Simulation summary

r2SCAN+U+rVV10 run on FeInCl3 in C2/c finished: maximum atomic magnetic moment μ_max = 3.55 Bohr magnetons, saturation magnetization = 0.00 T, E(lowest non-FM order) − E(FM) = -57 meV per magnetic atom
r²SCAN run on CaSnN2 in I41/amd, nonmagnetic calculation finished: density = 5.81 g/cm^3, E_coh per atom = 4.24 eV atom⁻¹
r²SCAN run on lithium monoboride in Pn-3m finished: ΔH_f = 0.0 eV atom⁻¹
LDA run on Cs2LiScBr6 in Fm-3m, compare: structure finished: LDA equilibrium volume = 28.78 Å3/atom, LDA-calculated formation enthalpy ΔH_f at 0 K = -1.812 eV atom⁻¹
HSE06+D3 run on Tl7O2F3 in R3m finished: ΔH_f = -1.0 eV atom⁻¹
r2SCAN+rVV10 run on K4CrAgAs2 in Pmma finished: volume per atom = 29 Å3/atom
r²SCAN run on Na2PbTiO4 in Pc, nonmagnetic calculation finished: density = 4.72 g/cm^3, E_coh per atom = 4.86 eV atom⁻¹
r²SCAN run on YPd2Cd in Fm-3m finished: shear modulus of elasticity = 26 GPa, E-modulus = 72 GPa
GGA-PBE run on Cu2TiTe2 in P-3m1 finished: ΔH_f = -0.1 eV atom⁻¹
DD-r2SCANH with spin-orbit coupling run on La3CuSiS7 in P63 finished: calculated electronic band gap = 3.0 eV
r²SCAN run on NiMnCr2O6 in R3 finished: density = 5.49 g/cm^3, E_coh per atom = 5.26 eV atom⁻¹
r²SCAN run on ordered NiTe0.5Se0.5 in P-6m2 finished: ΔH_f = -0.2 eV atom⁻¹
r²SCAN run on TmCu3Ag2 in R3m finished: volume per atom = 16 Å3/atom
GGA-PBE run on ordered Sn0.5Ge0.5Se in R-3m finished: volume per atom = 25 Å3/atom
HSE run on Cs2ScAlS4 in C2/c finished: ΔH_f = -1.6 eV atom⁻¹
GGA-PBE run on Li2LaCuAs2 in C2/m finished: ΔH_f = -0.8 eV atom⁻¹